Within HSE06-D3(BJ)//r²SCAN+rVV10, the etch step (*O)SiF3 + HF(g) → *OH + SiF4(g) (HF breaking the last Si-O back bond) on SiO2(101) surface in the α-cristobalite phase with a silanol number of 4.9 OH/nm² (single silanols) (1.63 nm² cell) (remark: not checked against measurements) is found to have a reactant adsorption energy (negative if bound) of -0.55 eV, a reaction energy from separated reactants to separated products of 0.06 eV, an energy of the adsorbed products relative to the separated reactants of -0.27 eV and an energy required to desorb the volatile reaction product of 0.33 eV. The reaction AsH3(g) → AsH2* + H* (dissociative adsorption) at the two atoms of one dimer (bare Si and bare Si) on clean Si(001)-(2×1) under −1.5% biaxial strain (2.29 nm² cell) was studied in r²SCAN+rVV10 (remark: not checked against measurements), where its adsorption energy before reaction (negative if bound) equals -1.01 eV and its energy of reaction, from isolated reactants to product equals -2.49 eV.